Calculations on a (211) slab of MoTc4BeSi2 (No. 140) with DFT (r2SCAN) yield a WF of 4.5 eV.